{"formula": "MgYNiCu", "sg": "F-43m", "case": "neutral Ni vacancy, 32-atom cell", "xc": "r2SCAN", "density of states within about 0.4 eV of the Fermi level [states/eV per atom]": 0.642}
{"formula": "TiCrC", "sg": "No. 189", "xc": "PBEsol", "remark": "doubtful: the average over energy may be far from the value at the Fermi level itself, and can even change the other way", "density of states within about 0.4 eV of the Fermi level [states/eV per atom]": 0.666}
{"formula": "Co7Ni2Cu", "sg": "No. 156", "xc": "LDA (VWN)", "density of states within about 0.4 eV of the Fermi level [states/eV per atom]": 1.018, "spin polarisation near the Fermi level [%]": -50.47, "largest spin moment on one atom [μB]": 1.610}
{"formula": "D019 MoCo3", "xc": "vdW-DF-C09", "density of states within about 0.4 eV of the Fermi level [states/eV per atom]": 0.990, "spin polarisation near the Fermi level [%]": -1.55, "largest spin moment on one atom [μB]": 0.275}
{"formula": "Co3NiGe8", "sg": "No. 5", "case": "neutral Ge vacancy (V_{Ge}) (site 2 of 4), supercell size: 36 atoms", "xc": "r2SCAN", "density of states within about 0.4 eV of the Fermi level [states/eV per atom]": 0.407}
{"formula": "luzonite Cu3AsS4", "case": "Li on the As site (Li_{As}), on 1 of 4 sublattice sites", "xc": "PBEsol", "density of states within about 0.4 eV of the Fermi level [states/eV per atom]": 0.484}
{"formula": "Pd2Sn2Te7Se", "sg": "P1", "xc": "r2SCAN", "density of states within about 0.4 eV of the Fermi level [states/eV per atom]": 0.430}
{"formula": "Sc4C2F", "sg": "No. 166", "xc": "HSE06", "density of states within about 0.4 eV of the Fermi level [states/eV per atom]": 0.464}
{"formula": "La2Pd2Bi", "sg": "No. 127", "xc": "LDA", "density of states within about 0.4 eV of the Fermi level [states/eV per atom]": 0.629}
{"formula": "Sr2TiTaO6", "sg": "Fm-3m", "case": "La substituting for Sr, 1 in 8", "xc": "r2SCAN+SOC", "density of states within about 0.4 eV of the Fermi level [states/eV per atom]": 0.248}
{"formula": "LaCoBN", "sg": "P4/nmm", "case": "Al substituting for B, 1 in 8", "xc": "PBEsol", "density of states within about 0.4 eV of the Fermi level [states/eV per atom]": 0.369}
{"formula": "Pt7In", "sg": "Fm-3m", "case": "Cd substituting for In, 1 in 8", "xc": "r2SCAN", "density of states within about 0.4 eV of the Fermi level [states/eV per atom]": 1.099}